Simulation summary

ωB97M-V//r²SCAN+rVV10 run on a-SiO2 (F coverage: 4.1 nm⁻²), reaction SiMe3(NMe2) → SiMe3* + NMe2* (opening one of the surface's Si-O bonds; SiMe3(NMe2) = (dimethylamino)trimethylsilane), simulation cell cross-section 1.45 nm² (remark: r2SCAN+rVV10 missed its lab check on barriers; an unconfirmed saddle; one patch of a glass that a learned potential made; the slab has a lower form) finished: activation barrier relative to the adsorbed state = 1.01 eV, TS energy relative to separated reactants = 0.28 eV
RPBE//r²SCAN+rVV10 run on F-terminated Si(111) with one F per top-layer Si atom, etch step (*Si)3SiF + H(g) → (*Si)2SiHF + *Si• (H• breaking the Si-Si back bond), 1.15 nm^2 surface supercell (remark: r2SCAN+rVV10 missed its lab check on barriers; semilocal DFT tends to lower or remove radicals' barriers; the saddle may be that of another motion) finished: Ea from the adsorbed state = 0.11 eV, TS energy relative to separated reactants = 0.14 eV, overall barrier (largest rise from any state to a later one) = 0.14 eV